Calculations on the point defect Fe_Si in 3C-silicon carbide (3C polytype, charge +1, spin 1/2, about D2d symmetry, nucleus: C with 1 Fe at 1.89 Å and 3 Si at 1.91 to 1.92 Å, 1.89 Å from the atom with the most spin, mean of 4 alike) with PBEsol on HSE06 geometries (remark: the ground state is unsure; may be spin-contaminated; not a gapped ground state in this method) yield an isotropic ¹³C hyperfine coupling a of -12.0 MHz, an axial ¹³C hyperfine coupling b (A∥ = a + 2b) of -2.28 MHz and a net spin on the atom (in its Voronoi cell) of -0.012 electrons.